First-principles data

Within RPA@r²SCAN, InSbSe2 (R-3m) (remark: doubtful: it includes the strain energy of another functional's geometry) is found to have a formation energy per atom of -0.29 eV/atom.
Sr3SnTe4 (Pmm2) was studied in DFT (r2SCAN), where its formation energy per atom equals -1.58 eV/atom.
Within mBEEF, In4NP2Sb (P3m1) is found to have a formation energy per atom of 0.00 eV/atom.
AsCoLa (I41md) was studied in DFT (LDA), where its formation energy per atom equals -0.93 eV/atom.
Within PET-OMat-S (machine-learned potential), FePd5 (R32) is found to have a formation energy per atom of -0.07 eV/atom.
C8H2I4O4 (C2/m) was studied in rVV10, where its formation energy per atom equals -0.39 eV/atom.
Ba2CuIrO6 (I4/m) was studied in DFT-PBEsol, where its formation energy per atom equals -1.66 eV/atom.
Within vdW-DF-C09, BaO6PRh (P-31c) (remark: doubtful: it includes the strain energy of another functional's geometry) is found to have a formation energy per atom of -1.95 eV/atom.
Within hybrid DFT (HSE06), NiPtPd4Au2 (I4/mmm) is found to have a formation energy per atom of -0.15 eV/atom.
Sn2H2Cl4 (P21/c) was studied in rMS-RPBEl (remark: doubtful: it includes the strain energy of another functional's geometry), where its formation energy per atom equals -0.41 eV/atom.
Within r²SCAN+D3(BJ), Br3OV (Aem2) is found to have a formation energy per atom of -1.43 eV/atom.
Within DFT (r2SCAN), CuAu-ordered GaInSb2 (P-4m2) is found to have a formation energy per atom of -0.22 eV/atom.
Within DFT-PBEsol, C3Si2Zr5 (R-3m) is found to have a formation energy per atom of -0.89 eV/atom.
Within hybrid DFT (HSE06), As2CuU (P4/nmm) (remark: doubtful: it includes the strain energy of another functional's geometry) is found to have a formation energy per atom of -0.85 eV/atom.
S4Sm3 (I-43d) was studied in DFT (r2SCAN) (remark: doubtful: it includes the strain energy of another functional's geometry), where its formation energy per atom equals -2.39 eV/atom.
Within N12, CuF6Pb (P3) (remark: doubtful: it includes the strain energy of another functional's geometry) is found to have a formation energy per atom of -1.77 eV/atom.
Within r²SCAN+D3(BJ), K2O4PTl (Imm2) (remark: doubtful: it includes the strain energy of another functional's geometry) is found to have a formation energy per atom of -2.21 eV/atom.
AsCa2Cs2P (P4mm) was studied in MACE-MPA-0 (machine-learned potential), where its formation energy per atom equals -0.83 eV/atom.
Within optB86b-vdW, PbHg2SeTe2 (Cm) (remark: doubtful: it includes the strain energy of another functional's geometry) is found to have a formation energy per atom of -0.09 eV/atom.
In8Se3 (R-3m) was studied in r²SCAN+rVV10, where its formation energy per atom equals -0.30 eV/atom.
Ga2GeO (I-42d) was studied in DFT (r2SCAN), where its formation energy per atom equals -0.63 eV/atom.
Within DFT (r2SCAN), Ca3CuFe2O8 (Pmmm) is found to have a formation energy per atom of -2.16 eV/atom.
Within WC, FePtO3 (Cmmm) (remark: doubtful: it includes the strain energy of another functional's geometry) is found to have a formation energy per atom of -0.85 eV/atom.
ZrNi2Zn3 (P6/mmm) was studied in RPA@r²SCAN, where its formation energy per atom equals -0.34 eV/atom.